{"compound": "arsenopyrite-type cobalt diantimonide", "method": "r2SCAN + spin-orbit coupling", "remark": "The undoped crystal's own electrons and holes change the coefficient by 10 μV/K or more up to 10²⁰ per cm³ at 300 K, up to 10²⁰ at 600 K and up to 10²¹ at 900 K, and the second set's often at heavier doping and lower temperature too. Those values, of which some even have their sign reversed, hang on the overlap, and on giving electrons and holes the same relaxation time. HSE06 gives these bands no gap", "undoped Seebeck coefficient (300 K) [μV/K]": 2, "undoped Seebeck coefficient (600 K) [μV/K]": -1, "undoped Seebeck coefficient (900 K) [μV/K]": -8}